{"compound": "amorphous InGaZnO4 of low density (4.75 g/cm³)", "system": "Zn atom (bonded to 4 O; 2.70 Å from the defect) at interstitial H (charge +1; as a hydroxyl; nearest metals Ga at 2.4 Å, Zn at 2.5 Å, Zn at 2.7 Å, Zn at 2.7 Å and Zn at 3.2 Å)", "method": "HSE06 on r2SCAN geometries", "remark": "such values missed their lab check; a learned potential made the glass", "quadrupole coupling C_Q of ⁶⁷Zn [MHz]": 29.1}
{"compound": "amorphous oxide with a metal composition of In:Ga:Zn = 1:1:4", "system": "Zn atom (bonded to 4 O; 3.83 Å from the defect) at an O vacancy holding one H (charge +1; as H on metal; the missing O was bonded to 1 Ga and 2 Zn; nearest metals Ga at 1.7 Å, Zn at 1.9 Å, Zn at 2.9 Å, Ga at 3.4 Å and Zn at 3.4 Å)", "method": "DFT-r2SCAN", "remark": "such values missed their lab check; a learned potential made the glass", "quadrupole coupling C_Q of ⁶⁷Zn [MHz]": 18.5, "field-gradient asymmetry η": 0.78}
{"compound": "amorphous oxide with a metal composition of In:Ga:Zn = 5:1:6", "system": "Zn atom (bonded to 4 O; 3.22 Å from the defect) at interstitial H (charge -1; as a hydroxyl; nearest metals Zn at 2.4 Å, Ga at 2.5 Å, Zn at 2.6 Å, In at 2.8 Å and In at 3.0 Å)", "method": "LAK on r2SCAN geometries", "remark": "such values missed their lab check; a learned potential made the glass; it may ionize in a larger cell; metals trap two of the electrons, and in HSE06 such forms are almost never as stable as charge +1", "quadrupole coupling C_Q of ⁶⁷Zn [MHz]": 29.2}
{"compound": "amorphous oxide with a metal composition of In:Ga:Zn = 3:1:2", "system": "Zn atom (bonded to 4 O; 3.05 Å from the defect) at an O vacancy holding one H (charge -1; as H on metal; the missing O was bonded to 2 In and 2 Zn; nearest metals In at 1.3 Å, In at 1.7 Å, In at 2.8 Å, Zn at 3.8 Å and Ga at 3.8 Å)", "method": "LAK on r2SCAN geometries", "remark": "such values missed their lab check; a learned potential made the glass; metals trap two of the electrons, and in HSE06 such forms are almost never as stable as charge +1", "quadrupole coupling C_Q of ⁶⁷Zn [MHz]": 16.2}
{"compound": "amorphous In-Ga-Zn oxide (In:Ga:Zn = 1:3:6)", "system": "Zn atom (bonded to 4 O at 1.91 to 2.05 Å) (the higher in coupling of 2 such), defect-free, quenched sample 4", "method": "HSE06 on r2SCAN geometries", "remark": "such values missed their lab check; a learned potential made the glass", "quadrupole coupling C_Q of ⁶⁷Zn [MHz]": 34.4}
{"compound": "amorphous In-Zn mixed oxide with a molar In-to-Zn ratio of 1:2", "system": "Zn atom (neighbours O at 1.89, 1.93 and 1.97 Å; nearest metal Zn at 2.81 Å; 2.72 Å from the defect) at an O vacancy (charge +2; the missing O was bonded to 1 In and 3 Zn; nearest metals Zn at 2.0 Å, Zn at 2.2 Å, In at 2.4 Å, Zn at 2.7 Å and Zn at 3.3 Å)", "method": "DFT-r2SCAN", "remark": "such values missed their lab check; a learned potential made the glass; includes a lasting rearrangement of the glass", "quadrupole coupling C_Q of ⁶⁷Zn [MHz]": 48.1, "field-gradient asymmetry η": 0.51}
{"compound": "amorphous oxide with a metal composition of In:Ga:Zn = 2:1:2", "system": "Zn atom (bonded to 4 O; 2.56 Å from the defect) at interstitial H (charge +1; as a hydroxyl; nearest metals Zn at 2.4 Å, In at 2.5 Å, Ga at 2.5 Å, Ga at 2.5 Å and Zn at 2.6 Å)", "method": "LAK on r2SCAN geometries", "remark": "such values missed their lab check; a learned potential made the glass", "quadrupole coupling C_Q of ⁶⁷Zn [MHz]": -20.9}
{"compound": "amorphous oxide with a metal composition of In:Ga:Zn = 1:2:1", "system": "Zn atom (bonded to 4 O; 3.75 Å from the defect) at interstitial H (charge +1; as a hydroxyl; nearest metals Zn at 2.3 Å, Ga at 2.5 Å, In at 2.7 Å, Zn at 2.8 Å and Ga at 3.0 Å)", "method": "LAK on r2SCAN geometries", "remark": "such values missed their lab check; a learned potential made the glass; includes a lasting rearrangement of the glass", "quadrupole coupling C_Q of ⁶⁷Zn [MHz]": 18.7}
{"compound": "amorphous oxide with a metal composition of In:Ga:Zn = 1:3:2", "system": "Zn atom (bonded to 4 O at 1.92 to 2.04 Å), quenched, defect-free, sample ID 7", "method": "r2SCAN with semicore states", "remark": "such values missed their lab check; a learned potential made the glass", "quadrupole coupling C_Q of ⁶⁷Zn [MHz]": 18.7}
{"compound": "amorphous In-Zn mixed oxide with a molar In-to-Zn ratio of 1:1", "system": "Zn atom (bonded to 4 O; 3.75 Å from the defect) at an O vacancy holding one H (charge +1; as H on metal; the missing O was bonded to 3 In and 1 Zn; nearest metals Zn at 2.0 Å, In at 2.2 Å, In at 2.2 Å, In at 2.7 Å and Zn at 3.3 Å)", "method": "HSE06 on r2SCAN geometries", "remark": "such values missed their lab check; a learned potential made the glass", "quadrupole coupling C_Q of ⁶⁷Zn [MHz]": 21.6}
{"compound": "amorphous oxide with a metal composition of In:Ga:Zn = 4:2:3", "system": "Zn atom (bonded to 4 O; 3.32 Å from the defect) at an O vacancy (charge 0; the missing O was bonded to 3 In and 1 Zn; nearest metals Zn at 1.8 Å, In at 2.1 Å, In at 2.6 Å, In at 2.7 Å and Ga at 3.1 Å)", "method": "DFT-r2SCAN", "remark": "such values missed their lab check; a learned potential made the glass", "quadrupole coupling C_Q of ⁶⁷Zn [MHz]": -15.1, "field-gradient asymmetry η": 0.57}
{"compound": "amorphous oxide with a metal composition of In:Ga:Zn = 1:1:2", "system": "Zn atom (bonded to 4 O; 3.38 Å from the defect) at an O vacancy holding one H (charge -1; as H on metal; the missing O was bonded to 1 In, 1 Ga and 2 Zn; nearest metals Zn at 2.0 Å, Ga at 2.0 Å, In at 2.1 Å, Zn at 2.3 Å and Zn at 3.4 Å)", "method": "LAK on r2SCAN geometries", "remark": "such values missed their lab check; a learned potential made the glass; it may ionize in a larger cell; metals trap two of the electrons, and in HSE06 such forms are almost never as stable as charge +1", "quadrupole coupling C_Q of ⁶⁷Zn [MHz]": 25.6}